First-principles data

- bare bixbyite Y2O3(111), ligand transfer O* + Hacac → O-H* + acac*, which hands acac to a top Y atom (originally bonded to 5 O), 1.94 nm² cell: r2SCAN+rVV10 zero-point correction to the activation barrier (from the adsorbed state) -0.06 eV, zero-point correction to the transition-state energy (relative to the separated reactants) -0.06 eV, zero-point correction to the adsorption energy before reaction 0.01 eV, zero-point correction to the reaction energy (from the separated reactants to the product) 0.00 eV
- decomposition of surface-bound CH$_2$ to surface-bound CH and hydrogen adatom on Mo(110): harmonic transition-state theory on rev-vdW-DF2 (remark: this method missed its lab check on barriers) log10 of the forward rate constant in s⁻¹ (200 °C) 11.3, log10 of the forward rate constant in s⁻¹ (300 °C) 11.5, log10 of the forward rate constant in s⁻¹ (400 °C) 11.6, log10 of the backward rate constant in s⁻¹ (300 °C, per site at unit coverages) 4.9
- gas-phase dissociative electron attachment e⁻ + TeMeBr → TeMe + Br⁻: r2SCAN-D4//ωB97X-D3(BJ) (remark: not checked against measurements) thermochemical threshold energy at 0 K -1.13 eV
- RhAl (space group Pm-3m), Al on Rh's site: r2SCAN relaxation volume (216-site supercell) 4.1 Å³, distance from the defect atom to the nearest Al atom 2.65 Å, Bader charge of the Al defect atom 0.87 e
- diamond cubic Si (space group Fd-3m), H interstitial adjacent to a N interstitial, charge 0, C1 symmetry, atom: the defect's N, with 1 H and 2 Si as neighbours: r2SCAN (remark: the structure may be metastable in r2SCAN) on-site force constant (stiffest axis, with all other atoms held) 51.1 eV/Å², on-site force constant (middle axis, with all other atoms held) 46.8 eV/Å², on-site force constant (softest axis, with all other atoms held) 2.05 eV/Å²
- bare Ru(0001) surface, reaction Hf(MeCp)2Me(OMe) → C14H19HfO* + H* (by C-H scission; Hf(MeCp)2Me(OMe) = methoxo(methyl)bis(methylcyclopentadienyl)hafnium) at a full inhibitor layer of pyridine (bound by pyridine → pyridine*; 2.5 per nm²), A = 1.57 nm², P = 10 Pa: transition-state theory on rev-vdW-DF2//r2SCAN+rVV10 (remark: not checked against measurements; assumes that the H is carried off; the inhibitors move aside, over an unknown barrier; with estimated vibrations) log10 of the net rate per site in s⁻¹, ignoring competing reactions (150 °C) -9.9, log10 of the net rate per site in s⁻¹, ignoring competing reactions (250 °C) -8.9, log10 of the net rate per site in s⁻¹, ignoring competing reactions (350 °C) -8.1
- polar orthorhombic (Pca21) HfO2 with La on 6.25% of the cation sites, Gd on 6.25% of the cation sites and compensating vacancies on 3.12% of the O sites, stress-free, one quasi-random Hf28La2Gd2O62 cell, uniform polarization reversal with oxygen crossing the cation planes, through Pbcm: r2SCAN+rVV10 (remark: 4f levels left out) volume per cation site (at the transition state) 33.73 Å³, computed band gap (at the transition state) 4.00 eV
- amorphous Ta$_2$O$_5$ surface with an OH density of 4.7 nm⁻², reaction O-[C5H13O2Si]* + Hf(NMe2)4 → O-Hf(NMe2)3* + [C5H13O2Si]NMe2 (Hf(NMe2)4 = tetrakis(dimethylamido)hafnium) at a full inhibitor layer of trimethoxy(propyl)silane (bound by Si(nPr)(OMe)3 + H* → SiC5H13O2* + CH4O; 1.6 per nm²), 1.27 nm² surface unit cell: r2SCAN+rVV10 (remark: not checked against measurements; one patch of a glass that a learned potential made; other bonds change too; the separated products may be too high; the slab has a lower form) reaction energy (from the separated reactants to the separated products) 0.08 eV
- SiFI adsorbed on Si-terminated MnP-type RhSi(011) (axes b < a < c): RPBE//rev-vdW-DF2 (remark: the same calculation in rev-vdW-DF2 missed its lab check) formation energy (against HF(g), SiH4(g), HI(g) and H2(g)) -2.45 eV
- clean surface of InGaZnO$_4$ in the amorphous phase, surface O atom (bonded to Ga, and to C of the adsorbate; level with the adsorbate-free surface's top heavy atom) beside intact adsorbed hexafluoroacetylacetone (enol), adsorbate coverage of 0.86 per nm²: r2SCAN+rVV10 (remark: one small patch, and a learned potential made the glass; at best metastable, as a reacted form is lower; a bond of the surface opens) bond length O-Ga 1.84 Å, bond length O-C (to the adsorbate) 1.35 Å
- cyclo[CH2CH2CH2CHCH] adsorbed on Ni/Si-terminated NiSi(010) (axes b < a < c): detailed balance with unit sticking on r2SCAN+rVV10//rev-vdW-DF2 (remark: the same calculation in rev-vdW-DF2 missed its lab check on binding energies) log10 of the desorption rate constant in s⁻¹ (200 °C) -5.8, log10 of the desorption rate constant in s⁻¹ (300 °C) -1.6, log10 of the desorption rate constant in s⁻¹ (400 °C) 1.3
- indium gallium oxide (amorphous, 3 In per 1 Ga), In atom (bonded to 5 O; to 6 O without the defect; 2.50 Å from the defect) at an O vacancy (charge +2; the missing O was bonded to 4 In and 1 Ga; nearest metals Ga at 2.2 Å, In at 2.2 Å, In at 2.4 Å, In at 2.5 Å and In at 2.6 Å): r2SCAN (remark: such values missed their lab check, which had only other elements; a learned potential made the glass; includes a lasting rearrangement of the glass) quadrupole coupling C_Q of ¹¹⁵In -68 MHz, field-gradient asymmetry η 0.20
- alpha-GeSe (space group Pnma), C on Se's site: DD-RSH-CAM (remark: a further charge may be stable) highest stable charge 0.00 e, lowest stable charge -2 e
- gas-phase silylation Ni(tmeda)Cl2 + Si2H6 → Ni(tmeda)(SiH3)Cl + SiH3Cl, tmeda: tetramethylethylenediamine: transition-state theory with Eckart tunneling on ωB97M-V//ωB97X-D3(BJ) (remark: not checked against measurements; needs a change of spin, so may be far slower) log10 of the rate constant in cm³ molecule⁻¹ s⁻¹ (100 °C, singlet path, high-pressure limit) -30.4, log10 of the rate constant in cm³ molecule⁻¹ s⁻¹ (200 °C, singlet path, high-pressure limit) -27.3, log10 of the rate constant in cm³ molecule⁻¹ s⁻¹ (300 °C, singlet path, high-pressure limit) -25.3, log10 of the rate constant in cm³ molecule⁻¹ s⁻¹ (400 °C, singlet path, high-pressure limit) -23.8
- Ti replacing Hf near the interface of an amorphous HfO$_2$ layer on amorphous SiO$_2$, distance to interface 2 = 0.4 Å, in a-HfO$_2$, O coordination number 7: HSE06 (remark: one site in one model; a metastable level; the glass itself may hold the carrier; includes a wider rearrangement of the stack; not converged with the cell's size; this method missed its lab check) transition level above valence band of amorphous HfO2 (-2/-3) 4.66 eV, transition level below conduction band of amorphous HfO2 (-2/-3) 0.90 eV, transition level above valence band of amorphous SiO2 (-2/-3) 5.13 eV, transition level below conduction band of amorphous SiO2 (-2/-3) 2.35 eV
- C (space group Fd-3m), substitutional Mg dopant, charge +1, spin 3/2, about Td symmetry, nucleus: C with 4 C at 1.49 to 1.55 Å, 1.49 Å from the atom with the most spin, mean of 12 alike: DD-PBE0 on HSE06 geometries isotropic ¹³C hyperfine coupling a -4.99 MHz, axial ¹³C hyperfine coupling b (A∥ = a + 2b) 0.97 MHz, net spin on the atom (in its Voronoi cell) 0.011 electrons
- NH(ads) on the mixed Sc–Si termination of ScSi(010) (unit cell edges c < a < b): optB88-vdW//rev-vdW-DF2 (remark: the same calculation in rev-vdW-DF2 missed its lab check; the program warned about an electronic state) formation energy (against NH3(g) and H2(g)) -0.54 eV
- decomposition of surface-bound N$_2$O to surface-bound NO and nitrogen adatom on Rh(111): harmonic transition-state theory on optB88-vdW//rev-vdW-DF2 (remark: the same calculation in rev-vdW-DF2 missed its lab check on barriers) log10 of the forward rate constant in s⁻¹ (200 °C) 10.8, log10 of the forward rate constant in s⁻¹ (300 °C) 11.1, log10 of the forward rate constant in s⁻¹ (400 °C) 11.3, log10 of the backward rate constant in s⁻¹ (300 °C, per site at unit coverages) -4.9, log10 of the reaction probability per collision from the gas (300 °C) -0.5
- free-standing defect-free H-phase MoS$_2$ monolayer with one Cu adatom, at 6% biaxial tensile strain, at its landing site: r2SCAN+rVV10 Bader charge of Cu 0.58 e, shortest Cu-S distance 2.24 Å, shortest Cu-Mo distance 2.60 Å
- gaseous Ti(OiPr), name: isopropoxotitanium: binary-encounter-Bethe (BEB) theory on Hartree-Fock orbitals with an ωB97M-V threshold (remark: not checked against measurements; Hartree-Fock's electronic state may differ from DFT's; a ground state's spin is unsure) total electron-impact ionization cross section at 8 eV 0.762 Å², total electron-impact ionization cross section at 10 eV 1.46 Å², total electron-impact ionization cross section at 12 eV 2.19 Å², total electron-impact ionization cross section at 15 eV 3.56 Å², total electron-impact ionization cross section at 20 eV 6.35 Å², total electron-impact ionization cross section at 30 eV 10.2 Å²
- wurtzite ZnO (space group P63mc), vacancy of Zn, charge 0, spin 1, about Cs symmetry, nucleus: O with 3 Zn at 1.89 to 1.90 Å, 3.52 Å from the atom with the most spin: r2SCAN on HSE06 geometries (remark: in a test radical the isotropic part was over 25% off the all-electron value) isotropic ¹⁷O hyperfine coupling a -4.83 MHz, axial ¹⁷O hyperfine coupling b (A∥ = a + 2b) -4.04 MHz
- 4H-SiC, migration of the P interstitial, path: the lowest for long-range travel within one plane, charge +3: PBEsol (remark: a rival form or path lies close; not checked against measurements) lowest principal value of the saddle's elastic dipole less the ground state's orientation average (positive if it expands the crystal) -17.4 eV, middle principal value of the saddle's elastic dipole less the ground state's orientation average (positive if it expands the crystal) -16.5 eV, highest principal value of the saddle's elastic dipole less the ground state's orientation average (positive if it expands the crystal) -10.7 eV
- amorphous Si3N4 with 4.3 NH2 and 4.3 NH per nm², reaction N-H* + MoCl5 → N-MoCl4* + HCl at a full inhibitor layer of CF3COOH (bound by CF3COOH + NH2* → C2O2F3* + NH3; 3.4 per nm²), less one molecule per cell,, 1.16 nm² cell: r2SCAN+rVV10 (remark: one patch of a glass that a learned potential made; the slab has a lower form) Bader charge of the reacting N atom at the transition state -1.60 e, Bader charge of the reacting H atom at the transition state 0.39 e, Bader charge of the reacting Mo atom at the transition state 2.13 e, Bader charge of the reacting Cl atom at the transition state -0.37 e
- gaseous GeOI, name: iodooxogermanium: ωB97M-V//ωB97X-D3(BJ) (remark: not checked against measurements) adiabatic ionization energy (the cation is rearranged) 8.01 eV, adiabatic electron affinity 3.59 eV
- vapor-phase conversion of BCl$_3$ and AlH$_3$ into BHCl$_2$ and AlH$_2$Cl by exchange of ligands: ωB97X-D3(BJ) B-H distance (new bond in the first product) 1.19 Å, B-H Mayer bond order (new bond in the first product) 0.98, Hirshfeld charge on the B in the first product 0.16 e, Al-Cl distance (new bond in the second product) 2.10 Å, Al-Cl Mayer bond order (new bond in the second product) 1.18, Hirshfeld charge on the Al in the second product 0.52 e
- Sn–O bond cleavage in Sn(OH)$_3$-OSn(OH)$_3$ (a cluster model of SnO$_2$) by OH⁻ in aqueous solution, 6 additional explicit water molecules, 1 M etchant, hydrolysis: r2SCAN-D4/SMD//B3LYP-D4 (remark: this method missed its lab check; the change with temperature is unreliable; rough, as its top isn't a saddle; the metal has fewer neighbors than in many solids, so may react far more easily than its film; the metal may hold too few waters; ωB97M-V's barriers on metals are below measured ones; forms with a further bridge, which can be much lower, were left out) log10 of the Eyring rate per bond in s⁻¹ (80 °C, 1 mol/L of etchant) 7.6
- α-cristobalite SiO$_2$(101) surface with 4.9 single silanol groups per nm², band of the Si-O stretch of O bonded to Hf and Si (mixed with the Hf-O stretch of O bonded to Hf and Si; one mode per cell) at the reacting site before the step Hf-O-H* + ZrCl4 → Hf-O-ZrCl3* + HCl (earlier: HfCl4 binds at O-H and loses Cl as HCl, then H2O replaces the grafted group's Cl with OH, releasing HCl (three times)), 1.6 nm² supercell: PBEsol (remark: not checked against measurements; rough, from few k-points) infrared intensity (per cell, summed over both in-plane directions) 32 km/mol
- bilayer H-MoTe$_2$ at 0° twist with one layer sliding from the AbA BcB to the AbA CaC configuration, vertical pressure P$_z$ = 0.5 GPa, site labels in bottom-up order, uppercase anions: r2SCAN+rVV10 (remark: not checked against measurements) lattice constant (fixed at the lone layer's) 3.536 Å, change in the electrostatic potential step (vacuum above minus below) 120.5 mV, switchable 2D polarization (half the magnitude of the change in the vertical dipole per area) 0.534 pC/m, sliding barrier 22.86 meV per unit cell, sliding barrier per area 2.110 meV/Å², peak interlayer shear stress 522 MPa
- reaction of HF with Si(OH)F$_2$–OSi(OH)$_3$ (model compound for SiO$_2$) that cleaves the Si–O linkage in aqueous solution, 3 extra explicit H2O, [etchant] = 1 M, associative pathway: ωB97M-V/SMD//B3LYP-D4 (remark: this method missed its lab check; in ωB97M-V/SMD it lies below a neighboring minimum, so is no barrier from that side) Gibbs energy of the third transition state relative to the separated reactants (Si-O breaks, 25 °C) 24.1 kJ/mol
- interstitial H in amorphous In-Ga-Zn oxide (In:Ga:Zn = 1:3:6), 154-atom sample no. 2: r2SCAN (remark: a learned potential made the glass; not checked against measurements; the RPA puts such levels lower in energy) transition level below conduction band (+1/-1, between each charge's most stable site, counting only the hydride at -1) -0.86 eV, transition level below conduction band (+1/-1, between each charge's most stable site) -0.64 eV
- gas-phase reaction Ti(NCO)(OMe)3 → Ti(OMe)3 + NCO: PBE0-D3(BJ) (remark: not checked against measurements) bond dissociation enthalpy at 298 K 421.1 kJ/mol, reaction entropy at 298 K and 1 bar 202 J/(mol K)
- cristobalite-like GeSe$_2$ (space group I-42d), Ti substitutional on Ge: r2SCAN+rVV10 (remark: the spin is unsure) unpaired electrons (charge 0) 0.0, unpaired electrons (charge -1) 1, unpaired electrons (charge -2) 0.0, local moment on the Ti atom (charge -1, in its PAW sphere) 0.70 μB